DFT results

gas-phase reaction MoO2Br2 + SiF(OSiH3)3 → MoO2BrF + SiBr(OSiH3)3, second reactant: a molecular model of a fluoride; surface modeled: silica by transition-state theory with Eckart tunneling on PW6B95-D3(BJ)//ωB97X-D3(BJ) (remark: not checked against measurements) → log10 of the bimolecular rate constant in cm³/(molecule·s) at 100 °C (high-pressure limit) -31.5, log10 of the bimolecular rate constant in cm³/(molecule·s) at 200 °C (high-pressure limit) -28.4, log10 of the bimolecular rate constant in cm³/(molecule·s) at 300 °C (high-pressure limit) -26.3, log10 of the bimolecular rate constant in cm³/(molecule·s) at 400 °C (high-pressure limit) -24.8
gas-phase silylation NiCp2 + SiH4 → Ni(SiH3)Cp + CpH by transition-state theory with Eckart tunneling on r²SCAN-D4//ωB97X-D3(BJ) (remark: not checked against measurements) → log10 of the bimolecular rate constant in cm³/(molecule·s) at 100 °C (high-pressure limit) -32.0, log10 of the bimolecular rate constant in cm³/(molecule·s) at 200 °C (high-pressure limit) -27.8, log10 of the bimolecular rate constant in cm³/(molecule·s) at 300 °C (high-pressure limit) -25.0, log10 of the bimolecular rate constant in cm³/(molecule·s) at 400 °C (high-pressure limit) -23.0
the gas-phase addition WOF4 + BH3 → WH(BH2O)F4 by transition-state theory with Eckart tunneling on CCSD(T)//ωB97X-D3(BJ) (remark: not checked against measurements; overstated, as the saddle lies below the reactants; may be far slower at low pressure; its basis overbinds saddles with such heavy atoms, so the barrier is probably too low) → log10 of the bimolecular rate constant in cm³/(molecule·s) at 100 °C (high-pressure limit) -14.9, log10 of the bimolecular rate constant in cm³/(molecule·s) at 200 °C (high-pressure limit) -14.5, log10 of the bimolecular rate constant in cm³/(molecule·s) at 300 °C (high-pressure limit) -14.2, log10 of the bimolecular rate constant in cm³/(molecule·s) at 400 °C (high-pressure limit) -14.0
bimolecular oxidative-addition reaction between RhCl(CO)(g) and H2O(g) producing RhH(OH)Cl(CO)(g) by transition-state theory with Eckart tunneling on PBE0-D3(BJ)//ωB97X-D3(BJ) (remark: the same calculation in ωB97M-V missed its lab check on rates; needs a change of spin, so may be far slower; may be far slower at low pressure) → log10 of the high-pressure-limit rate constant (cm³ molecule⁻¹ s⁻¹) for the singlet pathway at 100 °C -19.4, log10 of the high-pressure-limit rate constant (cm³ molecule⁻¹ s⁻¹) for the singlet pathway at 200 °C -18.0, log10 of the high-pressure-limit rate constant (cm³ molecule⁻¹ s⁻¹) for the singlet pathway at 300 °C -17.0, log10 of the high-pressure-limit rate constant (cm³ molecule⁻¹ s⁻¹) for the singlet pathway at 400 °C -16.3